r2SCAN meta-GGA gives BP:C (F-43m, [C] = 2.7×10²¹ cm⁻³, 6.25% of the P sublattice) (periodic array of neutral dopants, at the undoped r2SCAN lattice, no spin-orbit coupling) (remark: not checked against measurements) a hole–dopant scattering potential (rms matrix element × cell volume) for states 0.98 Å⁻¹ apart and 0.48 eV from the band edge of 4 eV Å³.